First-principles data

HSE06 gives defect complex of N_O and H near the interface of amorphous Al2O3 on amorphous InGaZnO4 (distance from interface 2 into the amorphous InGaZnO4: 0.6 Å) (remark: one site in one model) a total spin magnetisation in charge state 0 of 0.00 μ_B.